Computed values

Calculations on Cd6MgSeTe6 (space group Cm) with PBE yield a ΔHf of -0.5 eV/atom.